DFT results

V₃Pd₁₀Tl₉ [C2/m] by PBE → largest spin moment on one atom 2.390 μB
Mn2ZrTiO6 [R3], +1.2% biaxial strain in the (0001) plane by LDA+U (remark: not the ground state) → largest spin moment on one atom 4.584 μB